First-principles data

* Cu2ZnSnSe4 (CZTSe) (space group I-42m): r2SCANh computed least direct gap 0.56 eV; vs observed: Cu2ZnSnSe4 (I-4): band gap 1.05 eV (single crystal, electrolyte electroreflectance)
* 1T-ZrSe2 (space group P-3m1): PBE0 computed band gap 1.76 eV; vs observed: band gap 1.1 eV (1T)
* K4Ge(P2S6)2 (space group C2/c): vdW-DF2 lattice constant a 12.421 Å, lattice constant b 7.964 Å, lattice constant c 23.890 Å, cell angle β 99.69 degrees
* Cd12Ge17B8O58 (space group P-4): RPBE computed least direct gap 2.04 eV